- Co(CO)2 adsorbed on Al/Co-terminated CoAl(110) precovered with 6.6 Al(CH3) per nm², 0.91 nm² cell: RPBE//rev-vdW-DF2 (remark: the same calculation in rev-vdW-DF2 missed its lab check on clean surfaces; the layer rearranges into a higher form than its reference, and a lower one may exist; an adsorbed state may be short-lived) formation energy (against Co(s), CH4(g), H2O(g) and H2(g)) 3.99 eV
- CH2 on MnP-type RhSi(011) (axes b < a < c), Si termination, precovered with 15.2 Si per nm², 1.58 nm² cell: rev-vdW-DF2 (remark: this method missed its lab check on clean surfaces; an adsorbed state may be short-lived) formation energy (against CH4(g) and H2(g)) 0.15 eV, change in adsorption energy from the clean surface (positive if weaker) -0.76 eV